First-principles data

marcasite-type OsP2(010) surface, 11.8 Å film by r²SCAN -> average distance from each atom to its closest neighbor 2.254 angstrom, slab thickness d between the centres of the outermost atoms 10.45 angstrom, shortest interatomic distance 2.210 angstrom
hexagonal GaInS2 (P-6m2), neutral Ga_In, 32-atom cell by PBE+D3(BJ) -> calculated energy gap between occupied and unoccupied states 0.997 eV
Al2TeSe (R3m), neutral Al vacancy (next to 1 Al and 3 Te), 28-atom cell, from the pure elements by RPBE+D3 (remark: doubtful: it includes the strain energy of another functional's geometry) -> energy of formation 1.82 eV
monoclinic Bi2Sb2SeTe5 (Pm), 2D slab, 2 layers by r2SCAN+D3(BJ) -> cleavage energy Ecl 0.33 J m-2
cubic Ca4LaSr3 (Im-3m) by r²SCAN -> E_form 0.07 eV/atom
SnSiC2 (P3m1), (11-20) surface, 5.0 Å film by PBE -> average distance from each atom to its closest neighbor 1.905 angstrom, slab thickness d between the centres of the outermost atoms 3.807 angstrom, shortest interatomic distance 1.607 angstrom
Zn3SSeTe (P3m1), (11-20) surface, 8.1 Å film by PBE0@PBE -> calculated Eg 3.52 eV
LiGaSe2 (Pna21), Br substituting for Se (site 1 of 2), 1 in 16 by PET-OMat-S (machine-learned potential) -> energy of substitution 0.20 eV
trigonal AlAsIn2Sb2(11-20) surface (P3m1), 4.4 Å film by r2SCAN+rVV10 -> ionisation energy 5.24 eV
GaCCl (P-3m1), neutral Cl-on-C antisite, 24-atom cell by PBE -> electronic DOS in a window of about ±0.4 eV centered on the Fermi energy 0.106 states/eV per atom
HfTi2VO8 (P-1) by PW91 -> magnetic moment per atom 0.08 μB per atom
trigonal MoSe8TaW2 (P3m1) by PBE+D3(BJ) -> electronic DOS in a window of about ±0.4 eV centered on the Fermi energy 0.200 states/eV per atom
MnSiSb2 (P3m1) by LDA -> magnetic moment per atom 0.92 μB per atom
WC-type MoN(11-20) surface, 5.7 Å film by PBE+rVV10L -> electronic DOS in a window of about ±0.2 eV centered on the Fermi energy 0.479 states/eV per atom
cubic Al2Hf (Fd-3m), Au_Al, 3.12% Au by r²SCAN -> electronic DOS in a window of about ±0.4 eV centered on the Fermi energy 0.328 states/eV per atom
trigonal S3TeZr2 (P3m1) by PBE+D3(BJ) -> cell length a 3.595 angstrom, lattice parameter c 12.51 angstrom
monoclinic Al3GaO6 (Cm), N_O (site 3 of 6), 1 in 24 by WC -> total magnetization of the cell 1 μB, largest atomic spin magnetic moment 0.567 μB
Bi2Te3-type In2Te3(11-20) surface, 8.6 Å film by PBEsol -> ionisation energy 4.93 eV
orthorhombic AlO3Y (Imma) by WC (remark: doubtful: it includes the strain energy of another functional's geometry) -> E_form -3.40 eV/atom [experiment: AlO3Y (perovskite, Pnma): formation enthalpy = -1813.4 kJ/mol (298 K)]
Sc4Y2O9 (R3), neutral Sc vacancy (5-fold site), 60-atom cell by r2SCAN+D3(BJ) -> total magnetization of the cell 1 μB, largest atomic spin magnetic moment 0.491 μB
tetragonal AgF3Rb (I4/mcm), Ba_Rb, 1 in 6 by PBEsol -> energy of substitution -3.72 eV
GaAlAs2 (P3m1) by HSE06@PBE -> calculated Eg 1.45 eV
InSb3Se4Te2, 2D slab by SCAN (remark: doubtful: it includes the strain energy of another functional's geometry) -> E_form -0.22 eV/atom
rock salt InSe (Fm-3m) by PBE+D4 -> electronic DOS in a window of about ±0.4 eV centered on the Fermi energy 0.452 states/eV per atom
Na3SI (Pm-3m) by PBE -> volume per atom 30.1 A^3/atom
fluorite-type CoSi2, neutral V_Co, 24-atom cell, Co-rich by PBEsol -> energy of formation 2.68 eV
orthorhombic MoS4Ta (Pmmn), 2D slab, 2 layers by PBE+D3(BJ) -> average distance from each atom to its closest neighbor 2.422 angstrom, thickness between the outermost atoms 9.127 angstrom, average interlayer spacing 5.987 angstrom
tetragonal CuKMnS2(100) surface (I-4m2), 5.8 Å film by PBEsol -> magnetic moment per atom 0.87 μB per atom
trigonal CaSb2Zn2(11-20) surface (P-3m1), 6.7 Å film by PBEsol -> electron affinity χ 3.18 eV
trigonal MgO3Zn2 (P3m1), Ga_Zn (site 2 of 4), 1 in 12 by PBEsol -> cell length a 3.258 angstrom, lattice parameter c 15.53 angstrom, mean distance between the dopant and its 4 nearest neighbours 1.892 angstrom, relative variation of the volume per atom 0.689 %
tetragonal HfNi2Si2 (I4/mmm), neutral V_Hf, 25-atom cell by PBEsol -> electronic DOS in a window of about ±0.4 eV centered on the Fermi energy 0.588 states/eV per atom
monoclinic AgAl3Cu2 (C2) by EAM (force field) -> volume per atom 15.3 A^3/atom